Crystal & Symmetry & System & Theory & Remark & Result \\
\hline
hydroxylated wurtzite ZnO(10-10) (OH_t 3.0 nm⁻², OH_br 3.0 nm⁻², H2O 3.0 nm⁻²) & - & Mo atom (in ClMoO2; bonded to 2 O and Cl, and to O of the surface) of reacted MoO2Cl2 (split into ClHMoO3 (with OH from the slab, with no bond to the surface) and Cl (on Zn)), 0.75 nm⁻² coverage & r²SCAN on r²SCAN+rVV10 geometries & other products may be lower & ground-state Bader charge of Mo 2.55 e \\
Ru2Al3 & No. 139 & vacancy-assisted Mo migration, substitutional on the Al site, paired with V_Al & r²SCAN & - & net Bader charge of the Mo atom in the transition state -0.07 e; Mo magnetic moment at the saddle point 0.25 μB; V_rel (saddle point) -5.5 Å³; shortest Mo–Ru separation in the transition-state geometry 2.42 Å; shortest Mo–Al separation in the transition-state geometry 2.63 Å \\
bare rutile TiO2(110) & - & Mo atom (in ClMoO2; bonded to 2 O and Cl, and to O of the surface) of reacted MoO2Cl2 (split into ClMoO2 (on O and Ti) and Cl (on Ti)), coverage 0.87 per nm² & r²SCAN on r²SCAN+rVV10 geometries & other products may be lower & ground-state Bader charge of Mo 2.56 e \\
bare Mo(110) & - & surface Mo atom (bonded to 10 Mo, and to O of the adsorbate; 0.1 Å above the adsorbate-free surface's top heavy atom; one of 2 alike) beside intact adsorbed (3-aminopropyl)triethoxysilane, coverage 0.65 per nm² & r²SCAN on r²SCAN+rVV10 geometries & - & ground-state Bader charge of Mo 0.17 e; final-state partial charge on Mo from Bader analysis, including the charge of the core hole -0.27 e \\
VN & No. 187 & Mo_i migration & r²SCAN & - & net Bader charge of the Mo atom in the transition state 0.95 e; Mo magnetic moment at the saddle point 0 μB; V_rel (saddle point) 24.4 Å³; shortest Mo–N separation in the transition-state geometry 1.83 Å; shortest Mo–V separation in the transition-state geometry 2.10 Å \\
ZrSi2 & No. 63 & vacancy-assisted Mo migration, Zr-site substitution with a V_Zr partner, c < a < b setting & r²SCAN & - & Bader charge of Mo in the lowest-energy configuration 0.39 e; μ(Mo) in the lowest-energy state 0 μB; defect relaxation volume in the ground state -17.4 Å³; nearest molybdenum-silicon separation in the lowest-energy state 2.58 Å \\
TiAl3 & No. 139 & vacancy-assisted Mo migration, Mo substituting for Al together with an Al vacancy as the initial state, whose lowest-energy solute-vacancy complex places Mo on an Ti site & r²SCAN & - & Bader charge of Mo in the lowest-energy configuration -1.71 e; μ(Mo) in the lowest-energy state 0 μB; defect relaxation volume in the ground state -3.8 Å³; nearest molybdenum-aluminum separation in the lowest-energy state 2.62 Å; nearest molybdenum-titanium separation in the lowest-energy state 2.73 Å \\